Task: estimate the DFT (PBE) result for a neutral S-on-Te antisite defect in ordered SiTe$_{0.5}$S$_{1.5}$ (space group C2, #5) (36-atom cell).
Answer: mean outward shift of the defect site's first shell of neighbours -0.150 Å and largest shift of a host atom 0.232 Å

Task: estimate the DFT (PBE) result for As substituting for Se in AgAlSSe (space group R3m) (under +3% of biaxial strain in the (0001) plane (on the ordered crystal's own axes), 1 in 7).
Answer: substitution energy 0.75 eV

Task: estimate the PET-OMAD-S (machine-learned potential) result for TiTaGe$_{2}$Si$_{2}$ (space group C2, #5).
Answer: bulk modulus 150 GPa

Task: estimate the DFT-LDA result for an ultrathin sheet of GeGaSbTe$_{4}$ (space group R3m, #160) (2 layers) (remark: doubtful).
Answer: work function 5.08 eV

Task: estimate the DFT (PBE) result for a thin (010)-oriented layer of hafnium dioxide (about 8 Å thick, with W for the outermost Hf).
Answer: electron affinity 3.88 eV

Q: What does DFT (PBE) give for a (001) slab of NaMnF$_{4}$ (space group P2$_{1}$/c, #14) (11.2 Å film)?
A: The electron affinity is 4.96 eV.

Task: estimate the PBE+D3(BJ) result for a Hf-on-Nb substitution in potassium hexachloroniobate(V) (space group P2$_{1}$, #4) (1 in 4) (remark: doubtful).
Answer: net spin moment of the cell 0.498 μB and largest spin moment on one atom 0.064 μB

Q: What does r2SCAN+D3(BJ) give for chalcopyrite ZGP (space group I-42d, #122)?
A: The electron effective mass is 0.35 m_e.

Task: estimate the PBE+D3(BJ) result for an ultrathin sheet of yttrium monochloride (space group R-3m, #166) (3 layers).
Answer: mean distance to the nearest neighbour 2.762 Å, height between the outermost atoms 25.06 Å and mean spacing of the layers 9.351 Å

Task: estimate the DFT (PBEsol) result for a thin (100)-oriented layer of TaGa$_{3}$ (about 10 Å thick, with Pd for the outermost Ga).
Answer: mean distance to the nearest neighbour 2.631 Å, height between the outermost atoms 7.551 Å and distance from a replaced site to the nearest atom of the rest of the film 2.593 Å

Q: What does DFT (PBE) give for a S-on-Br substitution in Na$_{2}$BrF (space group P4/mmm, #123) (1 in 8)?
A: The calculated widest gap near the Fermi level is 3.869 eV and the calculated gap between filled and empty levels is 0.000 eV.

Task: estimate the DFT (PBEsol) result for a La-on-Ba substitution in orthorhombic barium dichloride (25% La).
Answer: calculated widest gap near the Fermi level 4.141 eV and calculated gap between filled and empty levels 0.000 eV

Task: estimate the DFT (PBEsol) result for the (100) surface of KCu3S2 (space group C2/m) (13.2 Å film).
Answer: electron affinity 3.11 eV

Q: What does PBE0@PBE give for the (110) surface of zinc-blende AlAs (space group F-43m) (8.1 Å film)?
A: The calculated smallest direct gap is 2.984 eV.
When bulk AlAs (F-43m) is measured, the smallest direct gap is 3.13 eV (Gamma-Gamma).

Task: estimate the r2SCAN meta-GGA result for AlGaSb2 (space group C222) (remark: doubtful: it includes the strain energy of another functional's geometry).
Answer: formation energy 0.09 eV/atom

Task: estimate the DFT-LDA result for a thin (111)-oriented layer of cobalt metal (about 10 Å thick, with Ru for the outermost Co).
Answer: density of states within about 0.2 eV of the Fermi level 1.414 states/eV per atom, spin polarisation near the Fermi level -25.54 % and largest spin moment on one atom 1.593 μB